Crystal  Case  Method  Remark  Defect-induced band-edge shift in cation plane 7 (referenced to EF) [eV]  Defect-induced band-edge shift in cation plane 8 (referenced to EF) [eV]
short-circuited NiSi2(110)/HfO2(001)/NiSi2(110) capacitor with a ferroelectric Pca2_1 film  8 cation planes thick, fluorite-type NiSi2 strained to fit the film, abrupt single-domain model, polarization counted from cubic fluorite, polarized from bottom to top, with one O moved from the film's outermost layer into the electrode at the bottom interface, one per 79 Å², neutral cell, planes counted from the interface that the polarization points away from  r2SCAN+rVV10  not checked against measurements  0.01  -0.01